Q: What does PBE+D3(BJ) give for monoclinic TiZrHf2S8 (P2/m)?
A: The energy of mixing from HfZrS4 and HfTiS4 in the P-3m1 structure is 2.555 meV/atom.

Q: What does PBE+D2 give for YSc2AlN4 (Pmmm) (remark: doubtful: the cell and its end members may not have kept one structure)?
A: The energy of mixing from YSc3N4 and YAl3N4 in the Pmmm structure is 10.93 meV/atom.

Q: What does PBEsol give for the (100) surface of matlockite (PbFCl) (6.1 Å thick film)?
A: The surface energy is 0.37 J/m2.

Q: What does PBEsol give for the (110) surface of B2 ZnCu (12.5 Å thick film) (remark: doubtful: it includes the strain energy of another functional's geometry)?
A: The surface energy is 1.44 J/m2.

Task: estimate the PET-MAD-S 1.6 (machine-learned potential) result for Sb substituting for Hg (next to 3 S and 1 Se) in Cd2Hg2S3Se (R3m) (1 in 8).
Answer: substitution energy 1.06 eV

Task: estimate the LDA result for Sb substituting for Si (site 1 of 2) in Sn3GeSi2N8 (Pm) (1 in 4) (remark: doubtful).
Answer: substitution energy 4.92 eV

Task: estimate the PET-OMat-S (machine-learned potential) result for orthorhombic NbTaN2 (Pmm2).
Answer: volume 11.0 Å³/atom

Q: What does PET-MAD-S 1.6 (machine-learned potential) give for trigonal Al3SbAs2 (P3m1)?
A: The volume is 25.0 Å³/atom.

Task: estimate the r²SCAN result for a neutral Te antisite on the In site (Te_In) in rhombohedral InAgTe2 (R-3m) (28-atom host supercell).
Answer: mean outward shift of the defect site's first shell of neighbours 0.043 Å and largest shift of a host atom 0.043 Å

Task: estimate the AM05 result for the (110) surface of tetragonal IrRuGeSi (P4mm) (10.3 Å thick film).
Answer: density of states within about 0.2 eV of the Fermi level 0.505 states/eV per atom

Task: estimate the HSE06 result for rhombohedral LaCsS2 (R-3m).
Answer: calculated widest gap near the Fermi level 3.464 eV and calculated gap between filled and empty levels 3.464 eV

Q: What does PBEsol give for monoclinic SiGe2N4 (P21/m)?
A: The calculated widest gap near the Fermi level is 2.877 eV and the calculated gap between filled and empty levels is 2.877 eV.

Q: What does PBE give for trigonal Zn3CdO4 (P3m1)?
A: The calculated gap between filled and empty levels is 0.121 eV.

Q: What does PET-OMat-S (machine-learned potential) give for orthorhombic ZnNiAs2Te2 (Pmn21) (remark: doubtful: it relaxed to a cell whose proportions differ from the given one's by over 8%)?
A: The shear modulus (Hill average) is 12.72 GPa, the Young's modulus (Hill average) is 35.04 GPa, the Poisson's ratio (Hill average) is 0.378, the longitudinal speed of sound in a polycrystal is 3.395 km/s, the transverse speed of sound in a polycrystal is 1.506 km/s and the elastic Debye temperature is 170.6 K.

Q: What does PBE give for monoclinic Al5GaN6 (Cm)?
A: The volume is 10.8 Å³/atom.

Q: What does rev-vdW-DF2 give for a neutral Bi antisite on the Te site (Bi_Te) (site 7 of 9) in a sheet of Bi5SbTe9 (30-atom host supercell) (remark: doubtful)?
A: The work function is 5.37 eV.